{"formula": "lanthanum yttrium oxide", "sg": "No. 156", "case": "(11-20) surface plane, thickness t = 9.5 Å", "xc": "BLYP", "electron affinity [eV]": 1.20}
{"formula": "Ag2CuSn", "sg": "P21/m", "case": "(010) surface, 4.5 Å film", "xc": "LDA", "work function [eV]": 4.78}
{"formula": "Bi2Sb2Se3Te3", "sg": "P-1", "case": "neutral Bi-on-Te antisite (3-fold site), 30-atom cell", "xc": "r2SCAN+D4", "computed gap between filled and empty levels [eV]": 0.000}
{"formula": "Nb2Ta2SSe7", "sg": "No. 8", "xc": "PBE+D3(BJ)", "density of states within about 0.4 eV of the Fermi level [states/eV per atom]": 0.498}
{"formula": "silver subfluoride", "sg": "No. 164", "case": "(10-10) surface plane, thickness t = 10.0 Å", "xc": "PBE", "remark": "doubtful: it includes the strain energy of another functional's geometry", "surface energy [J/m2]": 0.48}
{"formula": "ordered GaSe0.25S0.75", "sg": "No. 8", "case": "freestanding sheet, N = 3 layers", "xc": "PBE0@PBE", "computed smallest direct gap [eV]": 3.185}
{"formula": "CoCu2S4", "sg": "Imma", "xc": "LDA", "remark": "doubtful: it includes the strain energy of another functional's geometry", "energy of mixing from Co3S4 and Cu3S4 in the Fd-3m structure [meV/atom]": -55.94}
{"formula": "carbon", "case": "freestanding sheet", "xc": "HSE06+D3(BJ)", "computed gap between filled and empty levels [eV]": 0.000}
{"formula": "AlGa3In2Sb5As", "sg": "No. 8", "xc": "PBEsol", "energy of mixing from In2Ga3AlAs6 and In2Ga3AlSb6 in the Cm structure [meV/atom]": 14.27}
{"formula": "In3NAsSb", "sg": "No. 156", "case": "(11-20) surface plane, thickness t = 6.3 Å", "xc": "PBE", "surface energy [J/m2]": 0.26}
{"formula": "NbTiO4", "sg": "No. 65", "case": "(010) surface plane, thickness t = 13.4 Å", "xc": "LDA", "mean distance to the nearest neighbour [Å]": 1.925, "distance between the film's outermost nuclei [Å]": 12.74, "shortest distance between two atoms [Å]": 1.797}
{"formula": "A-lanthana", "case": "N-for-O substitution (6-fold site), sublattice concentration 1/18", "xc": "PBE", "substitution energy [eV]": 5.22}
{"formula": "Ga2AlPAs2", "sg": "I-4m2", "case": "(100) surface, 7.9 Å film", "xc": "r2SCAN", "ionization energy [eV]": 5.48}
{"formula": "orthorhombic PtSi", "sg": "Pnma", "case": "(100) surface, 11.3 Å film", "xc": "RPBE", "density of states within about 0.2 eV of the Fermi level [states/eV per atom]": 0.286}
{"formula": "L12 Pt3Zn", "sg": "Pm-3m", "case": "(111) surface, 8.9 Å film", "xc": "PBEsol", "work function [eV]": 5.33}
{"formula": "ordered W0.5Mo0.5Te2", "sg": "No. 8", "xc": "r2SCAN+rVV10", "remark": "doubtful: it includes the strain energy of another functional's geometry", "formation energy [eV/atom]": -0.19}
{"formula": "MgZnO2", "sg": "P3m1", "case": "(11-20) surface, 8.2 Å film", "xc": "PBEsol+D3", "electron affinity [eV]": 3.37}
{"formula": "CoFe2Mn", "sg": "No. 156", "case": "(11-20) surface plane, thickness t = 7.3 Å", "xc": "PBEsol", "remark": "doubtful", "surface energy [J/m2]": 3.96}
{"formula": "CaBe2Ge2-type Ni2LaAs2", "xc": "PBE", "remark": "doubtful: it includes the strain energy of another functional's geometry", "formation energy [eV/atom]": -0.87}
{"formula": "Sn2ZrHfSe8", "case": "freestanding sheet", "xc": "MS2", "remark": "doubtful: it includes the strain energy of another functional's geometry", "formation energy [eV/atom]": -0.84}
{"formula": "AlSc3YN5", "sg": "No. 8", "xc": "LDA", "volume [Å³/atom]": 11.1}
{"formula": "CoAl7", "sg": "P2/m", "case": "(110) surface, 9.6 Å film", "xc": "PBEsol", "work function [eV]": 4.15}
{"formula": "platinum diselenide", "case": "neutral antisite Se on the Pt sublattice in a sheet, selenium-rich, 36 atoms/cell", "xc": "PET-OMAD-S (machine-learned potential)", "formation energy [eV]": 0.51}
{"formula": "Ti3CN2", "sg": "I4/mmm", "case": "(001) surface, 12.7 Å film", "xc": "r2SCAN+rVV10", "density of states within about 0.2 eV of the Fermi level [states/eV per atom]": 0.353}